Calculated properties

optB86b-vdW gives WSSe bilayer undergoing AbA BcB → AbA CaC interlayer sliding, layers Se-W-S (lower) and S-W-Se (upper) counted from the bottom (at -2% biaxial strain, sites lettered from the bottom, anions in capitals) (remark: not checked against measurements; sensitive to the choice of valence shells) an energy of a shear domain wall (Frenkel-Kontorova model) of 1.021 eV/nm, an energy of a tensile domain wall (Frenkel-Kontorova model) of 1.603 eV/nm and a width of a tensile domain wall (Frenkel-Kontorova model) of 7.03 nm. rev-vdW-DF2 gives parallel-aligned 2L GaSe under interlayer sliding from AbbA-BccB to AbbA-CaaC stacking (under a vertical pressure of 2 GPa, sites lettered from the bottom, anions in capitals) (remark: not checked against measurements; sensitive to the choice of valence shells) an energy of a shear domain wall (Frenkel-Kontorova model) of 0.975 eV/nm, an energy of a tensile domain wall (Frenkel-Kontorova model) of 1.565 eV/nm and a width of a tensile domain wall (Frenkel-Kontorova model) of 4.55 nm.